first intermediate in the aqueous cleavage of the Si-H bond of Si(OSiH3)(SiH3)2-H (a cluster model of silicon's native oxide) by water (helped by H3PO4), 3 further explicit waters, etchant at 1 mol/L, associative path; at this point: adduct
functional: B3LYP-D4/C-PCM
d(Si–H) for the bond to the leaving group: 1.548 Å

Y-substituted ZnO in the rocksalt structure (cation-site occupancy: 8.33% Y, 4.17% compensating vacancies), zero external stress, random alloy modelled by one Zn₄₂Y₄O₄₈ SQS
functional: PBEsol
remark: the same calculation in r2SCAN+rVV10 missed its lab check
energy referenced to the wurtzite polymorph: 137.4 meV per formula unit

vertical stack of monolayer GaSe (top) and polar monolayer CuBiP₂Se₆ (bottom), GaSe on the polar layer's Cu-free face, √3×√3 on 1×1 cells twisted by 30°, polar layer strained to fit with its dipole pointing away from the interface
functional: rev-vdW-DF2
remark: not checked against measurements
valence band edge Ev relative to the vacuum above the top surface: -5.844 eV
conduction-band minimum (CBM) measured from the upper-surface vacuum level: -4.757 eV

Re (#194), free-standing (101̄0) slab, 1.19 nm thick,, 10 atomic layers thick, both Re surface layers 0.80 Å above the subsurface layer as cut, current in the [0001] direction at 300 K
functional: PBEsol on rescaled r2SCAN geometries
remark: not checked against measurements
G_ball/W (ΔEF = -0.2 eV): 17.5 G₀/nm
G_ball/W (ΔEF = -0.1 eV): 17.5 G₀/nm
G_ball/W (ΔEF = +0.1 eV): 15.9 G₀/nm
G_ball/W (ΔEF = +0.2 eV): 16.0 G₀/nm

LaCl3(10-10), reaction La(OH)2* + Cl* + H2O(g) → La(OH)3* + HCl(g) at a top La atom (originally bonded to 8 Cl), 1.96 nm² cell
functional: RPBE//r2SCAN+rVV10
remark: not checked against measurements
energy of reaction for ligand uptake: 0.49 eV

N_O defect near the interface between amorphous Al₂O₃ and the amorphous In₃GaZn₂O₈ beneath it, a-In₃GaZn₂O₈ side, 2.4 Å from interface 1, local coordination 2 Ga + 1 Zn
functional: r2SCAN
remark: one site in one model; a metastable level in HSE06; the glass itself may hold the carrier; includes a wider rearrangement of the stack; not converged with the cell's size; its depth differs with its charge; the same calculation in HSE06 missed its lab check
ε(+5/+4) − E_VBM, a-In₃GaZn₂O₈: 1.07 eV

tetragonal rutile SnO₂, defect pair of an oxygen vacancy and tin-site zinc (VO–ZnSn), most stable geometry for each charge state
functional: HSEsol
remark: not checked against measurements
Ω_rel for q = +1 with EF at the valence-band maximum: 1.4 Å3
relaxation volume (charge state +1, electron reservoir at the CBM): 10.0 Å3

InGaZnO₄ (#10), gallium-site gold (AuGa), Ga and Zn ordered in rows, charge -1, spin 1/2, about Cs symmetry, nucleus: Au with 5 O at 2.07 to 2.35 Å, part of the defect and with the most spin
functional: DD-PBE0 on HSE06 geometries
net unpaired spin inside the atomic Voronoi polyhedron: 0.540 electrons

amorphous AlN network, reaction Al-N + H2S → Al-SH + H-N of one molecule with one Al-N bond, at one 1.84 Å bond picked for a low transition state, with the attacked Al bonded to 4 N, and the leaving N to 4 Al at angles of 87°, 119° and 125° to the bond, at the transition state
functional: r2SCAN+rVV10
remark: a learned potential made the glass; other bonds change too; the attacked bond doesn't fully break
imaginary frequency (rest of the glass fixed): 651 cm⁻¹
Al–N distance (attacked atom to leaving atom): 1.90 Å
distance between the attacked Al and the S of the molecule: 2.57 Å
S(molecule)–H(transferred) distance: 1.41 Å
internuclear distance r from the migrating H to the leaving-group N: 1.53 Å

the reaction Co(CH2CHCH2)(CO)3* → Co(CO)3* + CH2CHCH2* on Si-terminated CoSi2(111) precovered with 8.1 H per nm², 1.49 nm² cell
functional: rev-vdW-DF2
remark: this method missed its lab check on clean surfaces' barriers; the layer has a lower arrangement that the search missed; a lower path may have been missed; any barrier to entering the layer is left out
saddle-point energy with respect to the gaseous reactant: -0.76 eV

CoAl (#221), Ar bound to the Co vacancy, argon with 8 Al and 6 Co in its coordination shell
functional: r2SCAN+rVV10 on rescaled r2SCAN geometries
remark: not checked against measurements; run without spin, though r2SCAN would give the crystal moments; the small cell strains the interstitial, raising its energy
interstitial Ar–vacancy binding energy without zero-point correction (positive = attractive): 5.36 eV
zero-point-corrected vacancy binding energy E_bind of interstitial Ar (ZPE from r2SCAN, positive when binding is favorable): 5.39 eV

monoclinic HfO2 (P21/c), Nb on Hf's site next to interstitial H, charge -1, spin 1/2, about C1 symmetry, nucleus: Hf with 7 O at 2.07 to 2.26 Å, 3.5 Å from the atom with the most spin
functional: PBEsol on HSE06 geometries
remark: hardly checked against measurements for such a metal; the isotropic part lacks core polarization
A_iso(¹⁷⁷Hf): 9.98 MHz
axial part (A∥ − A_iso)/2 of the ¹⁷⁷Hf hyperfine tensor: -0.20 MHz

decomposition of adsorbed AlF to Al and F adatoms over aluminum-terminated Ni₂Al₃(101̄1)
functional: harmonic transition-state theory on optB88-vdW//rev-vdW-DF2
remark: the same calculation in rev-vdW-DF2 missed its lab check on barriers
decadic logarithm of the forward rate coefficient in s⁻¹ at 200 °C: 6.2
decadic logarithm of the forward rate coefficient in s⁻¹ at 300 °C: 7.3
decadic logarithm of the forward rate coefficient in s⁻¹ at 400 °C: 8.1
log10 of the reverse rate constant in s⁻¹ at 300 °C, per site at unit coverages: 5.8
log10 γ at 300 °C, γ = reaction probability per gas-surface collision: 0.0

gas-phase ion-pair formation e⁻ + LaCl2(OEt) → LaCl(OEt)⁺ + Cl⁻ + e⁻
functional: B2GP-PLYP-D3(BJ)//ωB97X-D3(BJ)
remark: not checked against measurements
0 K thermochemical limit for the reaction: 7.02 eV

zincblende InP, defect pair of a phosphorus vacancy and phosphorus-site selenium (VP–SeP), charge +1, spin 1/2, about C1 symmetry, nucleus: P with 4 In at 2.55 to 2.56 Å, 2.56 Å from the atom with the most spin
functional: PBEsol on HSE06 geometries
remark: this charge is never the stable one
net unpaired spin inside the atomic Voronoi polyhedron: 0.051 electrons

wurtzite GaN, defect pair of gallium-site iron and nitrogen-site arsenic (FeGa–AsN), most stable geometry for each charge state
functional: DD-r2SCAN
remark: not checked against measurements
lowest of the three principal elastic dipole components, charge +1, Fermi level pinned to the VBM (positive = lattice dilation): 11.2 eV
second-largest principal value of the elastic dipole tensor Pij at q = +1 with the Fermi level at the valence band edge (positive sign for expansion): 25.3 eV
maximum eigenvalue of the elastic dipole tensor Pij for q = +1 and EF = E_VBM (positive = expansive): 25.3 eV

rock salt GaN with Mg on 25% of the cation sites and Mo on 8.33% of the cation sites, stress-free, one quasi-random Ga32Mg12Mo4N48 cell
functional: r2SCAN+rVV10
average Bader charge per Ga atom: 1.73 e
average Bader charge per Mg atom: 1.72 e
average Bader charge per Mo atom: 2.32 e
average Bader charge per N atom: -1.77 e

CuAu-type In₀.₅Ga₀.₅As, defect pair of an arsenic vacancy and gallium-site beryllium (VAs–BeGa), In and Ga in alternate (001) planes (the real alloy is mostly random), charge +2, Cs symmetry, local vibrational mode: the 3rd highest of 3
functional: RPBE at r2SCAN's lattice
harmonic wavenumber for a supercell of 64 lattice sites with single-k-point sampling: 274 cm⁻¹

reaction Zr(CH3O)(MeCp)2(CH3)* → Zr(CH3O)(MeCp)(CH3)* + (MeCp)* on Si-terminated ZrSi2(021) (axes c < a < b)
functional: harmonic transition-state theory on optB88-vdW//rev-vdW-DF2
remark: the same calculation in rev-vdW-DF2 missed its lab check on barriers; the saddle is mainly another motion than the bond's breaking
decadic logarithm of the forward rate coefficient in s⁻¹ at 200 °C: -6.6
decadic logarithm of the forward rate coefficient in s⁻¹ at 300 °C: -3.5
decadic logarithm of the forward rate coefficient in s⁻¹ at 400 °C: -1.2
log10 of the reverse rate constant in s⁻¹ at 300 °C, per site at unit coverages: -8.9
log10 γ at 300 °C, γ = reaction probability per gas-surface collision: -10.4

rhombohedral LaAlO₃ (#167), oxygen-site boron (BO)
functional: HSE06
remark: r2SCAN misplaces the host's 4f levels; the host's gap may be too narrow
transition level ε(2-/3-) measured from the VBM: 4.75 eV
transition level ε(2-/3-) measured down from the CBM: 0.73 eV

amorphous In-Zn-O with In:Zn = 1:2, O atom (bonded to 4 Zn; 3.17 Å from the defect) at an O vacancy (charge +2; the missing O was bonded to 1 In and 3 Zn; nearest metals Zn at 2.3 Å, In at 2.4 Å, Zn at 2.8 Å, Zn at 2.9 Å and Zn at 3.0 Å)
functional: r2SCAN
remark: not checked against measurements; a learned potential made the glass; without the cell's charged background, about 0.2 eV higher per unit of positive charge; with the core hole its sign may differ
initial-state O 1s core-level binding energy shift relative to the O average in the defect-free film: 0.29 eV
change in the atom's initial-state O 1s binding energy on introducing the defect: 0.55 eV

cubic In₂O₃, nitrogen interstitial (Nᵢ), net magnetization 1 μB (q = +4), 0 μB (q = +3), metastable geometry for q = +3
functional: HISS
remark: the same atoms are lower as another defect; such barriers missed their lab check, and real ones can be far lower
classical barrier for electron capture at charge state +4 (configuration-coordinate diagram): 0.06 eV
Marcus electron-capture barrier, q = +4: 0.08 eV

fluorine-passivated Ge(100)-2×1 surface with one fluorine atom on each dimer atom, etch step (*Ge)2(*GeF)GeF + H(g) → (*Ge)2GeHF + *GeF• (H• breaking the Ge-Ge dimer bond), 1.28 nm² supercell
functional: HSE06-D3(BJ)//r2SCAN+rVV10
remark: its k-points omit Γ, so the gap may be too wide
calculated electronic band gap of the thin slab prior to the step, with surface states included: 1.74 eV
vacuum-referenced highest occupied eigenvalue of the slab prior to the step: -7.59 eV
energy of the lowest unoccupied state of the initial slab, referenced to vacuum: -5.85 eV
calculated gap between the highest occupied and lowest unoccupied levels of the thin slab with adsorbed products, including surface states: 1.09 eV

amorphous In-Ga oxide (In:Ga = 1:2), Ga atom (bonded to 4 O; 1.89 Å from the defect) at an O vacancy (charge +2; the missing O was bonded to 3 Ga; nearest metals Ga at 1.9 Å, Ga at 2.1 Å, Ga at 2.4 Å, Ga at 3.1 Å and In at 3.3 Å)
functional: r2SCAN
remark: such values missed their lab check; a learned potential made the glass
⁷¹Ga quadrupolar coupling constant C_Q: -15.1 MHz
asymmetry parameter η of the electric field gradient tensor: 0.74